First-principles data

When FeRh2Cu2 (R-3m) is calculated with r²SCAN, the electronic density of states at the Fermi level N(E_F) is 0.59 per eV per atom.
We ran r²SCAN on Rh6Zn5Ge (Cmmm) and found that its ρλ along the worst axis is 11.4 ×10⁻¹⁶ Ω m².
When Rb2O2 (Immm) is measured, the formation enthalpy is -472 kJ/mol (298 K). We ran r²SCAN on rubidium peroxide (Immm) and found that its ΔE_f is -1.12 eV/atom.
When Tl2Cu3(SeO3)6 (P-1) is calculated with r²SCAN, the C24 is -0.5 GPa, the C25 is -0.4 GPa, the C26 is 14.9 GPa, the C34 is -4.4 GPa, the C35 is -4.6 GPa and the C36 is 9.5 GPa.
When RbBaF6 (Pm-3) is calculated with HSE06, the computed smallest direct gap is 4.41 eV.
When SrReO4Cl (C2/m) is calculated with r²SCAN, the energy separation ΔE to the next valence band is 0.20 eV.
We ran r²SCAN on Sr2Cu3InGe4 (P-4m2) (remark: metallic, and in good metals electrons carry most of the heat) and found that its B/G is 1.92, its speed of longitudinal sound waves is 4.37 km/s, its transverse acoustic velocity is 2.42 km/s, its Debye-averaged speed of sound is 2.70 km/s, its Debye temp. is 297 K and its minimum lattice thermal conductivity κ_min is 0.70 W m-1 K-1.
We ran r²SCAN on CuZnSb2 (Amm2) and found that its free-carrier plasma frequency is 6.91 eV, its rms electron group velocity at E_F is 12.0 ×10⁵ m/s, its ρλ is 13.0 ×10⁻¹⁶ Ω m², its minimum plasma frequency is 2.12 eV, its largest principal plasma frequency is 9.32 eV and its ρλ product along the best axis is 7.62 ×10⁻¹⁶ Ω m².
When NiAu2AlO6 (C2/c) is calculated with r2SCAN+U, the mean Bader atomic volume of nickel is 8.0 Å³, the mean Bader atomic volume of gold is 15.8 Å³, the mean Bader atomic volume of aluminum is 3.7 Å³ and the mean Bader atomic volume of oxygen is 11.2 Å³.
When La6As5Te (C2/m) is calculated with r2SCAN+rVV10, the σ_abs/V for a small spherical nanoparticle in water at λ = 400–700 nm is 9.7 μm²/μm³ and the σ_abs/V for a small spherical nanoparticle in water at λ = 700–1350 nm is 1.9 μm²/μm³.
When La5BiSe4 (Immm) is calculated with r2SCAN+rVV10, the imaginary part of the interband dielectric function at 0.5 eV is 30, the imaginary part of the interband dielectric function at 0.75 eV is 8.5, the imaginary part of the interband dielectric function at 1 eV is 4.1, the imaginary part of the interband dielectric function at 1.25 eV is 2.5, the imaginary part of the interband dielectric function at 1.5 eV is 2.5 and the imaginary part of the interband dielectric function at 2 eV is 3.8.
We ran r²SCAN on PbBeGeO4 (Cm) and found that its m*_h,b is 0.75 m0, its hole effective mass m_h* at 9° from the (001) normal is 4.3 m0 and its effective mass of holes at 9° to the a-axis is 11 m0.
When Ti3Ni4Al (P4/mmm) is calculated with r²SCAN, the mean Bader atomic volume of titanium is 9.7 Å³, the mean Bader atomic volume of nickel is 16.6 Å³ and the mean Bader atomic volume of aluminum is 8.2 Å³.
When K2ThGeTe4 (P2/m) is calculated with r2SCAN+rVV10, the mean atoms-in-molecules (AIM) charge on K is 0.79 e, the mean atoms-in-molecules (AIM) charge on Th is 2.04 e, the mean atoms-in-molecules (AIM) charge on Ge is 0.57 e and the mean atoms-in-molecules (AIM) charge on Te is -1.05 e.
We ran r²SCAN on La12Ga6C (R-3) and found that its ΔE_f is -0.43 eV/atom.
We ran r2SCAN+rVV10 on La4As2PSe (P2/m) and found that its 450 nm reflectance is 30 %, its 550 nm reflectance is 30 %, its 633 nm reflectance is 30 % and its 650 nm reflectance is 30 %.